DFT results

Q: What does LAK give for AuCu3-type YSn$_{3}$ (relaxed using the r2SCAN functional)?
A: The Sharvin conductance per unit area through the (001) plane is 0.859 ×10¹⁵ S/m², the Sharvin conductance per unit area through the (110) plane is 0.825 ×10¹⁵ S/m² and the Sharvin conductance per unit area through the (111) plane is 0.818 ×10¹⁵ S/m².

Task: estimate the LAK result for orthorhombic Lu$_{3}$Os in Pnma, orthorhombic (r2SCAN cell and atomic positions, with b > a > c).
Answer: Sharvin conductance per unit area through the (001) plane 0.211 ×10¹⁵ S/m², Sharvin conductance per unit area through the (100) plane 0.193 ×10¹⁵ S/m², Sharvin conductance per unit area through the (010) plane 0.253 ×10¹⁵ S/m², Sharvin conductance per unit area through the (110) plane 0.216 ×10¹⁵ S/m², Sharvin conductance per unit area through the (101) plane 0.208 ×10¹⁵ S/m² and Sharvin conductance per unit area through the (011) plane 0.221 ×10¹⁵ S/m²

Task: estimate the DFT-PBEsol result for orthorhombic La$_{3}$B$_{2}$N$_{4}$ in Immm, orthorhombic (r2SCAN-optimized geometry with lattice parameters a < b < c).
Answer: Sharvin conductance per unit area through the (001) plane 0.137 ×10¹⁵ S/m², Sharvin conductance per unit area through the (100) plane 0.207 ×10¹⁵ S/m², Sharvin conductance per unit area through the (010) plane 0.206 ×10¹⁵ S/m², Sharvin conductance per unit area through the (110) plane 0.200 ×10¹⁵ S/m², Sharvin conductance per unit area through the (101) plane 0.200 ×10¹⁵ S/m² and Sharvin conductance per unit area through the (011) plane 0.191 ×10¹⁵ S/m²

Task: estimate the DFT-PBEsol result for FeAl6 in Cmcm (r2SCAN structure, axes b < a < c).
Answer: Sharvin conductance per unit area through the (001) plane 0.367 ×10¹⁵ S/m², Sharvin conductance per unit area through the (100) plane 0.187 ×10¹⁵ S/m², Sharvin conductance per unit area through the (010) plane 0.416 ×10¹⁵ S/m², Sharvin conductance per unit area through the (110) plane 0.340 ×10¹⁵ S/m², Sharvin conductance per unit area through the (101) plane 0.294 ×10¹⁵ S/m² and Sharvin conductance per unit area through the (011) plane 0.410 ×10¹⁵ S/m²

Task: estimate the DFT-PBEsol result for L10 TiIr (relaxed using the r2SCAN functional) (remark: the lattice has imaginary phonons at 295 K in one or more functionals).
Answer: Sharvin conductance per unit area through the (001) plane 1.24 ×10¹⁵ S/m², Sharvin conductance per unit area through the (100) plane 1.01 ×10¹⁵ S/m², Sharvin conductance per unit area through the (110) plane 1.02 ×10¹⁵ S/m², Sharvin conductance per unit area through the (101) plane 1.24 ×10¹⁵ S/m² and Sharvin conductance per unit area through the (111) plane 1.20 ×10¹⁵ S/m²

Task: estimate the DFT-PBEsol result for hexagonal NbRh$_{3}$ in P6$_{3}$/mmc, hexagonal (relaxed using the r2SCAN functional).
Answer: Sharvin conductance per unit area through the (0001) plane 0.806 ×10¹⁵ S/m², Sharvin conductance per unit area through the (10-10) plane 0.735 ×10¹⁵ S/m², Sharvin conductance per unit area through the (11-20) plane 0.730 ×10¹⁵ S/m² and Sharvin conductance per unit area through the (10-11) plane 0.857 ×10¹⁵ S/m²

Task: estimate the DFT-PBEsol result for NbPSe in Immm (r2SCAN structure, axes a < b < c).
Answer: Sharvin conductance per unit area through the (111) plane 0.385 ×10¹⁵ S/m²

Task: estimate the DFT-r2SCAN result for Re2C in P63/mmc (remark: not checked against measurements).
Answer: Sharvin conductance per unit area through the (0001) plane 0.904 ×10¹⁵ S/m², Sharvin conductance per unit area through the (10-10) plane 0.504 ×10¹⁵ S/m², Sharvin conductance per unit area through the (11-20) plane 0.501 ×10¹⁵ S/m², Sharvin conductance per unit area through the (10-11) plane 0.564 ×10¹⁵ S/m² and average Sharvin conductance per unit area over all plane orientations 0.683 ×10¹⁵ S/m²

Task: estimate the r2SCAN + SOC result for hexagonal LaPd$_{2}$In in P6$_{3}$/mmc, hexagonal (relaxed using the r2SCAN functional).
Answer: Sharvin conductance per unit area through the (0001) plane 0.346 ×10¹⁵ S/m², Sharvin conductance per unit area through the (10-10) plane 0.582 ×10¹⁵ S/m², Sharvin conductance per unit area through the (11-20) plane 0.573 ×10¹⁵ S/m² and Sharvin conductance per unit area through the (10-11) plane 0.558 ×10¹⁵ S/m²

Q: What does TASK give for tetragonal ZrNi$_{2}$Al$_{5}$ in I4/mmm, tetragonal (remark: not checked against measurements)?
A: The Sharvin conductance per unit area through the (001) plane is 0.286 ×10¹⁵ S/m², the Sharvin conductance per unit area through the (100) plane is 0.507 ×10¹⁵ S/m², the Sharvin conductance per unit area through the (110) plane is 0.510 ×10¹⁵ S/m², the Sharvin conductance per unit area through the (101) plane is 0.493 ×10¹⁵ S/m², the Sharvin conductance per unit area through the (111) plane is 0.503 ×10¹⁵ S/m² and the average Sharvin conductance per unit area over all plane orientations is 0.439 ×10¹⁵ S/m².

Q: What does DFT-r2SCAN give for Heusler YAu2In in Fm-3m (r2SCAN structure)?
A: The Sharvin conductance per unit area through the (001) plane is 0.635 ×10¹⁵ S/m², the Sharvin conductance per unit area through the (110) plane is 0.631 ×10¹⁵ S/m² and the Sharvin conductance per unit area through the (111) plane is 0.671 ×10¹⁵ S/m².

Q: What does DFT-r2SCAN give for cubic Li$_{2}$IrIn in F-43m, cubic (remark: not checked against measurements)?
A: The Sharvin conductance per unit area through the (001) plane is 0.663 ×10¹⁵ S/m², the Sharvin conductance per unit area through the (110) plane is 0.640 ×10¹⁵ S/m², the Sharvin conductance per unit area through the (111) plane is 0.635 ×10¹⁵ S/m² and the average Sharvin conductance per unit area over all plane orientations is 0.650 ×10¹⁵ S/m².

Q: What does DFT-HSE06 give for ZrPd in Cmcm (r2SCAN structure, axes a < c < b) (remark: the lattice has imaginary phonons at 295 K in one or more functionals)?
A: The Sharvin conductance per unit area through the (001) plane is 0.340 ×10¹⁵ S/m², the Sharvin conductance per unit area through the (100) plane is 0.452 ×10¹⁵ S/m², the Sharvin conductance per unit area through the (010) plane is 0.391 ×10¹⁵ S/m², the Sharvin conductance per unit area through the (110) plane is 0.450 ×10¹⁵ S/m², the Sharvin conductance per unit area through the (101) plane is 0.441 ×10¹⁵ S/m² and the Sharvin conductance per unit area through the (011) plane is 0.350 ×10¹⁵ S/m².

Task: estimate the DFT-HSE06 result for trigonal Ni$_{2}$Ga$_{3}$ in P-3m1, trigonal (relaxed using the r2SCAN functional).
Answer: Sharvin conductance per unit area through the (0001) plane 0.495 ×10¹⁵ S/m², Sharvin conductance per unit area through the (10-10) plane 0.638 ×10¹⁵ S/m², Sharvin conductance per unit area through the (11-20) plane 0.624 ×10¹⁵ S/m² and Sharvin conductance per unit area through the (10-11) plane 0.609 ×10¹⁵ S/m²

Q: What does TASK give for tetragonal CuAuSn in I4/mmm, tetragonal (remark: not checked against measurements)?
A: The Sharvin conductance per unit area through the (001) plane is 0.540 ×10¹⁵ S/m², the Sharvin conductance per unit area through the (100) plane is 0.769 ×10¹⁵ S/m², the Sharvin conductance per unit area through the (110) plane is 0.735 ×10¹⁵ S/m², the Sharvin conductance per unit area through the (101) plane is 0.769 ×10¹⁵ S/m², the Sharvin conductance per unit area through the (111) plane is 0.737 ×10¹⁵ S/m² and the average Sharvin conductance per unit area over all plane orientations is 0.701 ×10¹⁵ S/m².

Q: What does DFT-PBEsol give for SrAl2Ge2 in P-3m1 (r2SCAN structure) (remark: it has a gap, or nearly one, in some functional, so may be no metal)?
A: The Sharvin conductance per unit area through the (0001) plane is 0.0598 ×10¹⁵ S/m², the Sharvin conductance per unit area through the (10-10) plane is 0.106 ×10¹⁵ S/m², the Sharvin conductance per unit area through the (11-20) plane is 0.108 ×10¹⁵ S/m² and the Sharvin conductance per unit area through the (10-11) plane is 0.0999 ×10¹⁵ S/m².